Simulation summary

Within DFT (LDA), Sc2InAlGaN5 [Cm] is found to have a mean electron effective mass of 0.54 electron masses.
Within r2SCAN+SOC, Pb$_2$Cs$_2$Cl$_5$Br [Amm2] is found to have a hole mass (harmonic mean over directions) of 0.233 m_e.
Within hybrid DFT (HSE06), Al$_2$PSb [C2/m] is found to have a formation energy of -0.17 eV per atom.
Within DFT (PBEsol), Ti$_2$Nb$_2$CN$_3$ [P2/m] is found to have a resistivity at 300 K of 27.7 μΩ cm.
Within PET-OMat-S (machine-learned potential), Mo$_6$W$_4$TiZr [C2/m] is found to have a lowest optical phonon at the zone centre (negative if imaginary) of 112.9 cm⁻¹.
Within optB88-vdW, half-Heusler PtHfGe [F$\bar{4}$3m] (+2.4% uniaxial strain along [001]) is found to have a lowest optical phonon at the zone centre (negative if imaginary) of 166.5 cm⁻¹.
Within DFT (PBEsol), MgCaS$_2$ [Cmcm] (remark: without LO-TO splitting) is found to have a highest zone-center phonon frequency of 375 cm⁻¹.
Within r2SCAN+D3(BJ), Al$_2$GaInSb$_4$ [Amm2] is found to have a calculated smallest direct gap of 0.491 eV.
In4SbBi3 [P-43m] was studied in DFT (PBEsol) (remark: without LO-TO splitting), where its highest zone-center phonon frequency equals 158 cm⁻¹.
GeSi$_3$ [P3m1] (-1.2% biaxial strain in the (0001) plane) was studied in hybrid DFT (HSE06), where its calculated band gap equals 0.97 eV.
HfLaBa$_2$O$_6$ [C2/m] was studied in OFR2, where its density of states within about 0.4 eV of the Fermi level equals 0.892 states/eV per atom.
CuRhTi [C2/c] (+4.5% biaxial strain in the (010) plane) was studied in DFT (r2SCAN), where its longest distance from Rh to its first shell of neighbours equals 3.079 Å and its strain normal to the (010) plane equals -3.105 %.